Calculated properties

At the PBEsol on r2SCAN geometries level, Cu diffusion by exchange with a vacancy in TaN (tantalum mononitride) (No. 187) (on the Ta sublattice, in a pair with one Ta vacancy) (remark: not checked against measurements; activation energies built on it missed their lab check) shows a migration energy in the (001) plane of 3.11 eV, an upper bound on the barrier to 3D long-range migration, E_m of 4.37 eV and a highest saddle-point energy for solute jumps, relative to the most stable solute–vacancy pair of 1.08 eV.